DFT results

| Compound | Space group | Functional | Volume per atom [Å³/atom] |
|---|---|---|---|
| Ru5Al6 | Immm | BEEF-vdW | 15 |
| Ba<sub>2</sub>GaVO<sub>6</sub> | Fm-3m, No. 225 | GGA-PBEsol | 12 |
| NaBaAgSnS<sub>4</sub> | I-4, No. 82 | HSE | 26 |
| Nb4MoGe3 | I4/mcm | GGA-PBEsol | 16 |